Calculated properties

| formula | space group | system | theory | remark | result | experiment |
|---|---|---|---|---|---|---|
| AuGe₂NpPd | I4̄m2 | - | PBE | - | net spin moment 0.00 Bohr magnetons per atom | - |
| AgF₆HfNa | P6̄ | - | HSE06 | - | theoretical direct gap Eg^dir 5.76 eV | - |
| AsB₂P | Pna2₁ | - | r2SCAN | - | volume per atom 12.6 Å^3/atom | - |
| magnesite (MgCO3) | R-3c | - | an optimally tuned hybrid (PBE-based) | - | theoretical energy difference ΔEg between the smallest direct and fundamental band gaps using the optimally tuned (OT) hybrid 0.47 eV; optimally tuned short-range exact-exchange fraction 36.5 %; Wannier spread Ω of the orbital used for tuning 1.60 Å² | - |
| BiCo₂Te | P6̄m2 | - | r2SCAN | - | enthalpy of formation 0.10 eV/atom | - |
| C14 VBe2 | P63/mmc | no spin | r2SCAN | - | K0 166 GPa | - |
| OsTiW₂ | F4̄3m | - | PBE | - | net spin moment 0.00 Bohr magnetons per atom | - |
| Cs₈Te | Fm3̄m | NM calculation | PBE | - | enthalpy of formation -0.32 eV/atom | - |
| ZrIn3 | I4/mmm | - | r2SCAN | - | shear modulus 54 GPa; elastic modulus 134 GPa | - |
| AuCsPd₂S₄ | C2/m | - | r2SCAN+rVV10 | - | density 5.23 g/cc; crystal binding energy relative to isolated atoms 3.78 eV/atom | - |
| Br₄InLi₂Rb | Amm2 | - | HSE06 | - | theoretical VBM–CBM gap 4.20 eV | - |
| Hf₂Se₄Sr | Cmcm | - | r2SCAN+rVV10 | the crystal is unstable | energy cost of selenium loss to the elemental solid 1.16 eV per Se atom | - |
| BaLaO₄Sb | I4mm | - | r2SCAN | - | theoretical VBM–CBM gap 1.74 eV | - |
| CsFeTe₂ | I4̄m2 | - | r2SCAN+rVV10 | - | density 5.26 g/cc; crystal binding energy relative to isolated atoms 3.26 eV/atom | - |
| KLaO₆Tc₂ | R3̄ | - | r2SCAN+rVV10 | - | theoretical VBM–CBM gap 1.28 eV | - |
| Co2FeGa | Pm-3m | - | PBE | - | maximum magnetic moment on an individual atom 2.82 μB; magnetic polarization J 1.24 T; spin polarization ratio at the Fermi energy (absolute value) 81 %; ferromagnetic stabilization energy relative to the lowest competing magnetic order 101 meV per magnetic atom | Co2FeGa (Fm-3m): saturation moment per atom 1.29 μB (at 4.2 or 5 K) |